Simulation summary

With PBEsol+DMFT, we obtain for tetragonal AgPt4CoRu2 (P4/mmm, No. 123) a largest screened d-shell local moment in the paramagnetic phase of 1.376 μ_B, a largest instantaneous d-electron local moment of 1.861 μ_B and an effective mass enhancement of 2.035.